Calculated properties

a-Ta-Ni (22 at.% Ni, balance Ta) by DFT-r2SCAN (remark: a learned potential made the glass; some cells are partly ordered; not converged) -> thermoelectric power at room temperature 0.5 uV/K
amorphous B58Si42 oxynitride with 7% N by DFT-r2SCAN (remark: a learned potential made the glass) -> static relative permittivity 3.791
melt-quenched amorphous Zr-Mg-Hf-O (cation ratio Zr:Mg:Hf = 66:24:10) by r²SCAN with HSE06's shift (remark: a learned potential made the glass) -> calculated Tauc band gap 5.269 eV, refractive index at 633 nm 2.095
amorphous Sn68In16Zn16 oxide by r²SCAN+rVV10 (remark: a learned potential made the glass) -> electronic dielectric constant εel 4.31, static relative permittivity 14.7
amorphous As17Se83 by r²SCAN+rVV10 (remark: a learned potential made the glass; this method failed its lab check; its conductivities tend to be low) -> κAF at room temperature 0.142 W m-1 K-1, thermal diffusivity a (T = 300 K) 0.109 mm²/s
melt-quenched amorphous Si4N2O5, substitutional arsenic impurity at the silicon site (AsSi), site-averaged by DFT-HSE06 (remark: this method failed its lab check in oxides; a learned potential made the glass; HSE06 spreads holes too much in silica) -> transition level ε(+/0) measured from the VBM 2.43 eV, transition level ε(+/0) measured down from the CBM 3.02 eV, transition level ε(0/−) measured from the VBM 1.75 eV, transition level ε(0/−) measured down from the CBM 3.70 eV, transition level ε(+/−) measured from the VBM 2.09 eV, transition level ε(+/−) measured down from the CBM 3.36 eV
glassy H₄₀Si₃₇B₁₈C₅ (density 1.777 g/cm³) by r²SCAN+rVV10 (remark: a learned potential made the glass; the alloy has partly unmixed; this method failed its lab check; its conductivities tend to be low) -> Allen–Feldman thermal conductivity κAF at T = 600 K 0.476 W m-1 K-1
melt-quenched amorphous Al-Ca-Ge-Si-O (cation ratio Al:Ca:Ge:Si = 49:21:16:14) by r²SCAN with HSE06's shift (remark: a learned potential made the glass) -> calculated Tauc band gap 5.312 eV, refractive index at 633 nm 1.657